DFT results

* N on O's site in amorphous InGaZnO4 (cooled at 270 K/ps), at an O site originally bonded to Ga at 1.84 Å, Zn at 1.98 Å, Zn at 2.15 Å, In at 2.20 Å: DD-PBE0 (remark: a learned potential made the glass; not checked against measurements, and a related check on crystals missed; one site in one model) reaction energy of filling the O vacancy (negative if favourable) (from ½N2, charge 0 when empty and -1 when filled, Fermi level at the conduction band minimum) -0.61 eV, reaction energy of filling the O vacancy (negative if favourable) (from ½N2, charge +2 when empty and -1 when filled, Fermi level at the conduction band minimum) -2.28 eV